Simulation summary

When an O interstitial in wurtzite aluminum nitride (charge +1, 1 unpaired electron, no free-carrier scattering, 1e20 defects/cm³, averaged over directions) is calculated with PBEsol (partly with r2SCAN force constants) + T-matrix and Boltzmann transport (remark: the same calculation in r2SCAN missed its lab check on dopants that give free carriers; the defect's scattering is probably a little low; leaves out scattering by the defect's spin or reorientation), the κ_lat at 300 K with defect-induced IFC changes alone (defect mass set to zero) is 171 W m-1 K-1.
We ran PBEsol (partly with r2SCAN force constants) + T-matrix and Boltzmann transport on a Pd-for-Si substitution in 4H-silicon carbide (4H polytype, hexagonal (h) Si site, charge -1, 3 unpaired electrons, no free-carrier scattering, 1e20 defects/cm³, averaged over directions) (remark: the same calculation in r2SCAN missed its lab check on dopants that give free carriers; the defect's scattering is probably a little low; leaves out scattering by the defect's spin or reorientation; from a small supercell, whose images affect the defect strongly) and found that its LTC at 300 K with a 20 nm boundary MFP is 24.4 W m-1 K-1, its LTC at 300 K with a 100 nm boundary MFP is 50.9 W m-1 K-1 and its LTC at 300 K with a 1000 nm boundary MFP is 81.9 W m-1 K-1.
We ran r2SCAN + T-matrix and Boltzmann transport on Mg on a lattice site in diamond cubic silicon (space group Fd-3m) (charge -2, no free-carrier scattering) (remark: this method missed its lab check on dopants that give free carriers) and found that its lattice thermal conductivity (LTC) with 1 × 10^17 defects/cm^3 at T = 300 K is 164 W m-1 K-1, its κL at 300 K with 1 × 10¹⁸ defects/cm³ is 161 W m-1 K-1, its phononic thermal conductivity at 300 K with 1 × 10¹⁹ defects per cubic centimetre is 142 W m-1 K-1, its κ_latt(300 K) at a defect concentration of 1×10²⁰ cm⁻³ is 89.6 W m-1 K-1 and its lattice thermal conductivity at 300 K for a defect concentration of 1 × 10²¹ cm⁻³ is 36.1 W m-1 K-1.
We ran r2SCAN + T-matrix and Boltzmann transport on Al on a lattice site in cubic diamond (carbon) (charge -1, no free-carrier scattering, 1e20 defects/cm³) (remark: this method missed its lab check on dopants that give free carriers) and found that its κ_lat at 300 K with the defects modeled as pure mass disorder is 1090 W m-1 K-1 and its lattice thermal conductivity κL at 300 K including only the force-constant perturbation of the defect is 943 W m-1 K-1.